DFT results

Q: What does LAK give for ordered PbHf0.5Ti0.5O3 in Pmm2, orthorhombic (remark: doubtful)?
A: The mean electron effective mass is 1.23 m_e.

Q: What does DFT-PBE give for C2PbSi in R3m, rhombohedral ((0001) plane strained biaxially by -3%)?
A: The mean electron effective mass is 0.27 m_e.

Q: What does revPBE+D3(BJ) give for AlCdInO4 in R3m, rhombohedral?
A: The mean electron effective mass is 0.22 m_e.

Task: estimate the DFT-PBEsol result for Na3NbS4 in I-43m, cubic.
Answer: mean electron effective mass 1.09 m_e

Task: estimate the DFT-PBEsol result for ordered Cd0.5Zn0.5S in Cm, monoclinic.
Answer: mean electron effective mass 0.14 m_e

Task: estimate the r2SCAN+rVV10 result for ordered Sc0.625Al0.375N in R-3m, rhombohedral (P = 12 GPa).
Answer: mean electron effective mass 0.33 m_e

Q: What does DFT-PBE give for T2-MgAl2C2 in P-3m1 (+1.2% biaxial strain in the (0001) plane)?
A: The mean electron effective mass is 0.37 m_e.

Task: estimate the DFT-PBE result for ferroelectric lithium tantalate in R3c, rhombohedral ((0001) plane strained biaxially by +2.4%) (remark: doubtful).
Answer: mean electron effective mass 1.01 m_e

Q: What does DFT (LDA) give for C6GeSi5 in P3m1, trigonal (+3% [11-20] uniaxial strain)?
A: The mean electron effective mass is 0.40 m_e.

Q: What does PBEsol+D3(BJ) give for ordered GaSe0.5S0.5 in P6_3mc, hexagonal ((0001) plane strained biaxially by -1%)?
A: The mean electron effective mass is 0.47 m_e.

Q: What does DFT-PBEsol give for ordered Mg0.4Zn0.6O in Imm2, orthorhombic (+3% biaxial (010) strain at constant perpendicular cell length)?
A: The mean electron effective mass is 0.22 m_e.

Task: estimate the RPBE result for a two-dimensional crystal of PbS2Sn (biaxial in-plane strain ε = +1.5%) (remark: doubtful).
Answer: mean electron effective mass 0.21 m_e

Q: What does DFT-PBE give for BN2Sc in P3m1, trigonal (remark: doubtful)?
A: The mean electron effective mass is 2.01 m_e.

Task: estimate the r2SCAN+D3(BJ) result for ordered MoSe1.5Te0.5 in Imm2, orthorhombic ((010) plane strained biaxially by -1.5%) (remark: doubtful).
Answer: mean electron effective mass 0.52 m_e

Q: What does DFT-PBE give for Hf8O13 in R-3, rhombohedral (remark: doubtful)?
A: The mean electron effective mass is 0.72 m_e.

Task: estimate the DFT-PBEsol result for natrite (sodium carbonate) ((001) plane strained biaxially by -1.5%).
Answer: mean electron effective mass 0.62 m_e

Task: estimate the SCAN result for a two-dimensional crystal of PtSe4Sn (remark: doubtful).
Answer: mean electron effective mass 0.71 m_e

Q: What does GLLB-SC give for Cd2MgSe2Te in P3m1, trigonal?
A: The mean electron effective mass is 0.13 m_e.

Task: estimate the DFT-PBE result for BaO6PbSrZr in Pmmm, orthorhombic.
Answer: mean electron effective mass 0.30 m_e

Task: estimate the DFT-PBE result for C2SiTi in P6_3mc, hexagonal.
Answer: mean electron effective mass 0.71 m_e

Q: What does DFT-PBEsol give for β-silicon nitride (P = 5 GPa)?
A: The mean electron effective mass is 0.49 m_e.
As measured, Si3N4 (amorphous) has an electron mass of 0.5 m_e (film, approximate value).

Q: What does r2SCAN+D4 give for ordered Sr0.5Ca0.5CO3 in Pmc2_1, orthorhombic (+2.25% biaxial (001) strain at constant perpendicular cell length)?
A: The mean electron effective mass is 0.87 m_e.

Task: estimate the DFT (r2SCAN) result for tetragonal strontium nickel molybdate (+3% [100] uniaxial strain, lateral dimensions fixed).
Answer: mean electron effective mass 1.20 m_e

Q: What does mBJ give for LaPbAlTiO6 in P42/mmc (-3% biaxial strain in the (001) plane, other dimensions held) (remark: doubtful: the result may have an error that comes from the set-up or the analysis)?
A: The mean electron effective mass is 1.88 m_e.